Computed values

| compound | symmetry | case | method | result |
|---|---|---|---|---|
| C₁₈H₄F₄N₄S₄ | P1̄, #2 | P = 4.5 GPa | PBEsol+D3(BJ) | calculated minimum vertical band gap 1.284 eV |
| Li₃BiS₄ | I4/mmm, #139 | - | DFT-r2SCAN | density of states N(E) averaged over approximately EF ± 0.2 eV 0.680 states/eV per atom |